Formula  Space group  Method  Remark  Result
CuP$_{2}$Se$_{6}$W  C2, no. 5  r2SCAN+rVV10  doubtful: a missing or small moment may come from starting with too little spin, or none  density 5.875 g/cm³; mean distance to the nearest neighbour 2.303 Å; lattice constant a 6.294 Å; lattice constant b 11.10 Å; lattice constant c 6.652 Å; β of the conventional cell 107.8 °
BaCaHf$_{2}$O$_{12}$Sr$_{2}$Ti$_{2}$  R3m, no. 160  r2SCAN  -  density 6.345 g/cm³; mean distance to the nearest neighbour 2.108 Å; lattice constant a 5.676 Å; lattice constant c 28.07 Å; mean distance from the Hf site to its 6 nearest neighbours 2.053 Å
lead sulfide Pb$_{2}$S$_{3}$  R$\bar{3}$, no. 148  r2SCAN+rVV10  -  density 6.319 g/cm³; mean distance to the nearest neighbour 2.693 Å; lattice constant a 6.903 Å; lattice constant c 19.51 Å; mean distance from the S site to its 3 nearest neighbours 2.731 Å
intermetallic Pt$_{3}$AgAu  P1, no. 1  r2SCAN  -  density 18.46 g/cm³; mean distance to the nearest neighbour 2.795 Å; lattice constant a 4.848 Å; lattice constant b 4.848 Å; lattice constant c 11.92 Å